DFT results

[DFT (r2SCAN)] HfMn2H2 (I-4): shear modulus of elasticity = 69 GPa, E = 153 GPa
[r2SCAN+U] WBO4 (I4_1/amd): maximum on-site magnetic moment = 0.49 μ_B, magnetization = 0.00 T, energy gain of the FM state over the most stable alternative spin configuration = -43 meV per magnetic atom
[r2SCAN+U] NiV2O5 (C2/c) (remark: the magnetic order is undecided): magnetic moment per atom = 0.5 μB/atom
[r2SCAN+rVV10] PtTiF7 (P-1): formation energy per atom = -2.6 eV atom⁻¹
[DFT (r2SCAN)] HfSi3 (Cmcm): cell volume per atom = 16 Å³ per atom
[r2SCAN+rVV10] ordered Hg0.5Cd0.5S (I-42d): formation energy per atom = -0.5 eV atom⁻¹
[r2SCAN+rVV10] Bi2GaSnTe6 (P-3m1): D_calc = 6.76 g cm⁻³, E_hull (compound itself excluded from the hull) = 40 meV per atom, E_coh per atom = 2.92 eV atom⁻¹, density of states at the Fermi energy = 0.04 per eV per atom
[DFT (r2SCAN)] Co4ZnGa3 (Im-3m), (211) surface: work function = 4.5 eV